Computed values

crystal; system; method; remark; result
non-crystalline In–Ga–Zn oxide with [In]:[Ga]:[Zn] = 1:2:1; Ga atom (bonded to 5 O at 1.92 to 2.08 Å), quenched, defect-free, sample ID 2; r2SCAN; "such values missed their lab check; a learned potential made the glass"; "gallium-71 quadrupolar coupling C_Q 13.5 MHz; electric-field-gradient (EFG) asymmetry η 0.57"
a-InGaZnO4; "Ga atom (bonded to 4 O; 2.36 Å from the defect) at an O vacancy (charge +2; the missing O was bonded to 1 In, 1 Ga and 1 Zn; nearest metals In at 2.1 Å, Zn at 2.2 Å, Ga at 2.4 Å, Zn at 2.9 Å and Zn at 3.0 Å)"; HSE06 on r2SCAN geometries; "such values missed their lab check; a learned potential made the glass"; gallium-71 quadrupolar coupling C_Q 22.2 MHz
a-Ga2O3; "Ga atom (bonded to 4 O; to 5 O without the defect; 1.93 Å from the defect) at an O vacancy (charge 0; the missing O was bonded to 3 Ga; nearest metals Ga at 1.3 Å, Ga at 1.8 Å, Ga at 1.9 Å, Ga at 3.2 Å and Ga at 3.4 Å)"; r2SCAN; "such values missed their lab check; a learned potential made the glass; includes a lasting rearrangement of the glass"; "gallium-71 quadrupolar coupling C_Q 40.2 MHz; electric-field-gradient (EFG) asymmetry η 0.29"
non-crystalline In–Ga–Zn oxide with [In]:[Ga]:[Zn] = 3:2:1; "Ga atom (bonded to 5 O; to 6 O without the defect; 2.05 Å from the defect) at an O vacancy holding one H (charge +1; as H on metal; the missing O was bonded to 3 In and 1 Ga; nearest metals Ga at 2.1 Å, In at 2.2 Å, In at 2.3 Å, In at 2.6 Å and Zn at 3.6 Å)"; r2SCAN; "such values missed their lab check; a learned potential made the glass"; "gallium-71 quadrupolar coupling C_Q 11.1 MHz; electric-field-gradient (EFG) asymmetry η 0.24"
amorphous InGaO_x (In/Ga = 1/1); Ga atom (bonded to 4 O at 1.80 to 1.89 Å) (the lower in coupling of 2 such), quenched, defect-free, sample ID 4; r2SCAN with semicore states; "such values missed their lab check; a learned potential made the glass"; gallium-71 quadrupolar coupling C_Q -17.7 MHz
non-crystalline In–Ga–Zn oxide with [In]:[Ga]:[Zn] = 2:1:1; Ga atom (bonded to 4 O at 1.84 to 1.91 Å), quenched, defect-free, sample ID 4; r2SCAN; "such values missed their lab check; a learned potential made the glass"; "gallium-71 quadrupolar coupling C_Q 12.2 MHz; electric-field-gradient (EFG) asymmetry η 0.71"